According to transition-state theory on optB88-vdW//r²SCAN+rVV10, the reaction [C4H7O]* + MoO2Cl2 → Cl* + [C4H7O]MoO2Cl* at a full inhibitor layer of butanal (bound by butanal → C4H7O* + ½ H2; 5.4 per nm²), less one molecule per cell, on clean Pt(111) (1.67 nm² cell, gas at 10 Pa) (remark: not checked against measurements; from a constrained structure, not a true saddle; the reference layer relaxed to a lower form; the top may be a constrained point on the way into the layer; with estimated vibrations) has an activation energy for reaction out of the adsorbed state from the Arrhenius equation at 400 °C of 0.52 eV, a log10 of the rate constant from the adsorbed state in s⁻¹ at 400 °C of 9.3 and a log10(forward TOF / s⁻¹) at 400 °C, without the back reaction of -1.6.
According to transition-state theory on rev-vdW-DF2//r²SCAN+rVV10, the reaction Ru(EtCp)2 → C14H17Ru* + H* (by C-H scission; Ru(EtCp)2 = bis(ethylcyclopentadienyl)ruthenium) at a full inhibitor layer of butyl(dimethylamino)dimethylsilane (bound by SiMe2(nBu)(NMe2) → SiC8H20N* + ½ H2; 1.3 per nm²) on clean Cu(111) (1.48 nm² cell, gas at 10 Pa) (remark: not checked against measurements; an unconfirmed saddle; with estimated vibrations) has an activation energy for reaction out of the adsorbed state from the Arrhenius equation at 250 °C of 1.73 eV, a log10 of the rate constant from the adsorbed state in s⁻¹ at 250 °C of -2.8, a log10 of the reverse rate constant in s⁻¹ at 250 °C of 2.4 and a log10 of the reactive sticking probability at 250 °C of -14.7.
According to transition-state theory on HSE06-D3(BJ)//r²SCAN+rVV10, the reaction N-H* + RuCp2 → N-Ru(C5H5)* + CpH (RuCp2 = bis(cyclopentadienyl)ruthenium) on β-Si3N4(0001) with Cl and NH coverages of 6.0 and 6.0 nm⁻² (1.50 nm² cell, gas at 10 Pa) (remark: r2SCAN+rVV10 missed its lab check on sticking probabilities; a higher saddle may lie on the way) has an activation energy for reaction out of the adsorbed state from the Arrhenius equation at 250 °C of 4.88 eV, a log10 of the rate constant from the adsorbed state in s⁻¹ at 250 °C of -34.3 and a log10 of the reactive sticking probability at 250 °C of -46.6.
At the transition-state theory on r²SCAN+rVV10 level, the reaction Ru(tmm)(CO)3 → Ru(tmm)(CO)2* + CO* (Ru(tmm)(CO)3 = tricarbonyl(trimethylenemethane)ruthenium) at a full inhibitor layer of aniline (bound by aniline → C6H6N* + H*; 3.6 per nm²) on bare Si-Co-Si-terminated CoSi2(111) surface (1.10 nm² cell, gas at 10 Pa) (remark: not checked against measurements; a structure isn't fully relaxed; an upper limit; from a constrained structure, not a true saddle; the true top may be higher; with estimated vibrations) shows an activation energy for reaction out of the adsorbed state from the Arrhenius equation at 250 °C of 1.99 eV, a base-10 logarithm of the Arrhenius A factor for reaction from the adsorbed precursor state in s⁻¹ at 250 °C of 10.7, a log10 of the rate constant from the adsorbed state in s⁻¹ at 250 °C of -8.5 and a log10 of the reactive sticking probability at 250 °C of -21.0.
At the transition-state theory on r²SCAN+rVV10 level, the reaction O-H* + NiCp2 → O-Ni(C5H5)* + CpH (NiCp2 = bis(cyclopentadienyl)nickel) at a full inhibitor layer of (dimethylamino)trimethylsilane (bound by SiMe3(NMe2) + H* → SiC3H9* + C2H7N; 2.8 per nm²) on amorphous SiO2 surface with an OH density of 4.1 nm⁻² (1.45 nm² cell, gas at 10 Pa) (remark: not checked against measurements; one patch of a glass that a learned potential made; the slab has a lower form; with estimated vibrations) shows an activation energy for reaction out of the adsorbed state from the Arrhenius equation at 250 °C of 2.64 eV, a base-10 logarithm of the Arrhenius A factor for reaction from the adsorbed precursor state in s⁻¹ at 250 °C of 12.3, a log10 of the rate constant from the adsorbed state in s⁻¹ at 250 °C of -13.1, a log10 of the reverse rate constant in s⁻¹ at 250 °C of 5.3 and a log10 of the reactive sticking probability at 250 °C of -25.1.
According to transition-state theory on rev-vdW-DF2//r²SCAN+rVV10, the reaction O-H* + HfCl4 → O-HfCl3* + HCl at a full inhibitor layer of benzoic acid (bound by PhCOOH + OH* → C7H5O2* + H2O; 5.0 per nm²), less one molecule per cell, on amorphous HfO2 with 6.7 OH per nm² (1.19 nm² cell, gas at 10 Pa) (remark: not checked against measurements; a higher saddle may lie on the way; a surface atom is drawn up, over an unknown barrier; an unconfirmed saddle; one patch of a glass that a learned potential made; the inhibitors move aside, over an unknown barrier; with estimated vibrations) has an activation energy for reaction out of the adsorbed state from the Arrhenius equation at 250 °C of 0.83 eV, a log10 of the rate constant from the adsorbed state in s⁻¹ at 250 °C of 4.2 and a log10 of the reactive sticking probability at 250 °C of -9.5.
According to transition-state theory on r²SCAN+rVV10, the reaction Ru(EtCp)2 → C14H17Ru* + H* (by C-H scission; Ru(EtCp)2 = bis(ethylcyclopentadienyl)ruthenium) at a full inhibitor layer of 1-hexene (bound by BuCHCH2 → C6H11* + ½ H2; 4.4 per nm²), less one molecule per cell, on bare Ru(0001) (1.57 nm² cell, gas at 10 Pa) (remark: not checked against measurements; an unconfirmed saddle; with estimated vibrations) has an activation energy for reaction out of the adsorbed state from the Arrhenius equation at 250 °C of 0.41 eV, a base-10 logarithm of the Arrhenius A factor for reaction from the adsorbed precursor state in s⁻¹ at 250 °C of 12.8, a log10 of the rate constant from the adsorbed state in s⁻¹ at 250 °C of 8.8, a log10 of the reverse rate constant in s⁻¹ at 250 °C of 5.8 and a log10 of the reactive sticking probability at 250 °C of -0.9.
At the transition-state theory on r²SCAN+rVV10 level, the reaction [C6H5N]H* + HfCl4 → [C6H5N]HfCl3* + HCl at a full inhibitor layer of aniline (bound by aniline → C6H6N* + ½ H2; 2.4 per nm²) on clean Ta(110) (1.23 nm² cell, gas at 10 Pa) (remark: not checked against measurements; with estimated vibrations) shows an activation energy for reaction out of the adsorbed state from the Arrhenius equation at 250 °C of 1.27 eV, a base-10 logarithm of the Arrhenius A factor for reaction from the adsorbed precursor state in s⁻¹ at 250 °C of 13.1, a log10 of the rate constant from the adsorbed state in s⁻¹ at 250 °C of 0.9 and a log10 of the reactive sticking probability at 250 °C of -8.0.
At the transition-state theory on rev-vdW-DF2//r²SCAN+rVV10 level, the reaction [C6H5O3P]H* + HfCl4 → [C6H5O3P]HfCl3* + HCl at a full inhibitor layer of phenylphosphonic acid (bound by PhPO3H2 → PC6H6O3* + ½ H2; 2.0 per nm²) on bare W(110) (1.48 nm² cell, gas at 10 Pa) (remark: not checked against measurements; with estimated vibrations) shows an activation energy for reaction out of the adsorbed state from the Arrhenius equation at 250 °C of 0.63 eV, a log10 of the rate constant from the adsorbed state in s⁻¹ at 250 °C of 7.1, a log10 of the reverse rate constant in s⁻¹ at 250 °C of 12.0 and a log10 of the reactive sticking probability at 250 °C of -0.9.
According to transition-state theory on rev-vdW-DF2//r²SCAN+rVV10, the reaction Ge-H* + aniline → Ge-NHPh* + H2 on Ge(100)-2×1:H, with a single H on every dimer atom (1.28 nm² cell, gas at 10 Pa) (remark: this method missed its lab check on sticking probabilities; a lower path may exist; with estimated vibrations) has an activation energy for reaction out of the adsorbed state from the Arrhenius equation at 250 °C of 1.82 eV, a log10 of the rate constant from the adsorbed state in s⁻¹ at 250 °C of -6.1, a log10 of the reverse rate constant in s⁻¹ at 250 °C of -2.2 and a log10 of the reactive sticking probability at 250 °C of -19.8.
At the transition-state theory on rev-vdW-DF2//r²SCAN+rVV10 level, the reaction [C2H2N3]* + Mo(CO)6 → [C2H2N3]Mo(CO)5* + CO at a full inhibitor layer of 1,2,4-triazole (bound by triazole → C2H2N3* + ½ H2; 5.6 per nm²) on bare TiN(100) slab (1.78 nm² cell, gas at 10 Pa) (remark: not checked against measurements; from a constrained structure, not a true saddle; with estimated vibrations) shows an activation energy for reaction out of the adsorbed state from the Arrhenius equation at 250 °C of 1.11 eV, a log10 of the rate constant from the adsorbed state in s⁻¹ at 250 °C of -0.1, a log10 of the reverse rate constant in s⁻¹ at 250 °C of 5.4 and a log10 of the reactive sticking probability at 250 °C of -12.4.
At the transition-state theory on rev-vdW-DF2//r²SCAN+rVV10 level, the reaction RuCp2 → Ru(C5H5)* + C5H5* (RuCp2 = bis(cyclopentadienyl)ruthenium) on amorphous Al2O3 with 7.2 F per nm² (1.11 nm² cell, gas at 10 Pa) (remark: this method missed its lab check on sticking probabilities; a lower path may exist; a structure isn't fully relaxed; one patch of a glass that a learned potential made; the slab has a lower form) shows an activation energy for reaction out of the adsorbed state from the Arrhenius equation at 250 °C of 3.27 eV, a log10 of the rate constant from the adsorbed state in s⁻¹ at 250 °C of -19.2, a log10 of the reverse rate constant in s⁻¹ at 250 °C of 9.1 and a log10(forward TOF / s⁻¹) at 250 °C, without the back reaction of -24.1.